Simulation summary

Task: estimate the GFN1-xTB (tight binding) result for TaWTi6C8 (space group P2/m) (-2.25% uniaxial strain along [010], other dimensions held).
Answer: energy relative to the unstrained cell 7.662 meV/atom and uniaxial stress, positive in tension -12.20 GPa

Task: estimate the PBEsol result for zinc blende aluminum monophosphide (space group F-43m) (+3% uniaxial strain along [001], other dimensions held).
Answer: energy relative to the unstrained cell 7.227 meV/atom and uniaxial stress, positive in tension 3.771 GPa

Q: What does PBE+D3(BJ) give for InGaSSe (space group R3m) (-3% uniaxial strain along [11-20])?
A: The lowest optical phonon at the zone centre (negative if imaginary) is 47.42 cm⁻¹.

Task: estimate the GW (G₀W₀@PBE) result for cubic Ca3PCl3 (+1.2% shear strain between [110] and [001]).
Answer: computed smallest direct gap 3.407 eV